When a B–Cr defect pair (B_Si–Cr_i) in silicon-I (charge +1, spin 2, about Cs symmetry, nucleus: Cr with 1 B at 2.23 Å and 9 Si at 2.47 to 2.82 Å, part of the defect and with the most spin) is calculated with DD-PBE0 on HSE06 geometries (remark: not checked against measurements), the quadrupole coupling eQVzz/h of ⁵³Cr is -17.7 MHz.